First-principles data

| formula | system | functional | remark | nuclear quadrupole coupling constant C_Q of ⁷¹Ga [MHz] |
|---|---|---|---|---|
| amorphous Ga-Zn oxide (Ga:Zn = 5:1) | Ga atom (bonded to 4 O; 3.78 Å from the defect) at interstitial H (charge -1; as H on metal; nearest metals Ga at 1.6 Å, Ga at 2.3 Å, Ga at 2.8 Å, Ga at 2.9 Å and Zn at 3.0 Å) | HSE06 on r²SCAN geometries | such values missed their lab check; a learned potential made the glass; usually not the lowest form at this charge | -18.1 |
| Ga2O3 in the amorphous state | Ga atom (bonded to 4 O; to 5 O without the defect; 2.43 Å from the defect) at an O vacancy holding one H (charge +1; as H on metal; the missing O was bonded to 3 Ga; nearest metals Ga at 1.9 Å, Ga at 2.0 Å, Ga at 2.4 Å, Ga at 2.8 Å and Ga at 3.6 Å) | LAK on r²SCAN geometries | such values missed their lab check; a learned potential made the glass | 15.3 |